Formula; Symmetry; Case; Functional; Result
Rh₃Zn₂As; P-3m1, no. 164; using the Rh₃Zn₂Sb cell parameters; DFT-r2SCAN; "mean nearest-neighbor separation 2.621 Å; mean As-site bond distance (CN = 8) 2.640 Å"
ZrTi3Co2Si2; Pm; on the lattice of ZrTi3Co2Ge2; DFT-r2SCAN; "mean nearest-neighbor separation 2.490 Å; mean Si-site bond distance (CN = 9) 2.617 Å"
Sc8TeSe3; I4mm; on the lattice of Sc8TeS3; DFT-r2SCAN; "mean nearest-neighbor separation 2.731 Å; mean Se-site bond distance (CN = 6) 2.784 Å"
Cu₂MoSe₄; I-42m, no. 121; strained +3.6% in shear between [100] and [001]; r²SCAN+rVV10; "mean nearest-neighbor separation 2.375 Å; d_min(Mo–first shell) 2.363 Å; maximum distance from Mo to its first-shell neighbors 2.366 Å"
RuSi2; Pnnm; on the lattice of CoSi2; DFT-r2SCAN; "mean nearest-neighbor separation 2.281 Å; mean Ru-site bond distance (CN = 8) 2.391 Å"
ScPt₂Sn; Cmcm, no. 63; using the ScPt₂Ge cell parameters; DFT-r2SCAN; "mean nearest-neighbor separation 2.630 Å; mean Sn-site bond distance (CN = 9) 2.697 Å"
KTlZn₂As₂; P-3m1, no. 164; using the KTlZn₂P₂ cell parameters; DFT-r2SCAN; "mean nearest-neighbor separation 2.688 Å; mean As-site bond distance (CN = 3) 2.337 Å"
Mg2Cd2HgTe5; Cm; +2% biaxial strain in the (001) plane, other dimensions held; DFT-r2SCAN; "mean nearest-neighbor separation 2.845 Å; d_min(Cd–first shell) 2.867 Å; maximum distance from Cd to its first-shell neighbors 2.881 Å"
Mn₃Rh; P-4m2, no. 115; strained +3.6% in shear between [001] and [110]; DFT-PBEsol; "mean nearest-neighbor separation 2.498 Å; d_min(Mn–first shell) 2.496 Å; maximum distance from Mn to its first-shell neighbors 2.636 Å"
ordered CdSn₀.₅Ge₀.₅AsSb; P1, no. 1; using the Cd₂SnPbAs₂Sb₂ cell parameters; DFT-r2SCAN; "mean nearest-neighbor separation 2.652 Å; mean Ge-site bond distance (CN = 4) 2.626 Å"
BaCa₅O₆; C2/m, no. 12; using the BaSr₅O₆ cell parameters; DFT-HSE06; "mean nearest-neighbor separation 2.458 Å; mean Ca-site bond distance (CN = 6) 2.590 Å"
Hf5Ni3; P4/mmm; on the lattice of Ti5Ni3; DFT-r2SCAN; "mean nearest-neighbor separation 2.582 Å; average first-shell bond length around the Hf site 2.811 Å"